DFT results

Formula & Space group & Theory & Remark & Enthalpy of mixing ΔH$_{mix}$ from the Pmm2 end members Ni$_2$GeSi and Ir$_2$GeSi [meV atom⁻¹] \\
\hline
NiIr3Ge2Si2 & Fmm2 & GGA-PBE & doubtful: the cell and its end members may not have kept one structure & 1.044 \\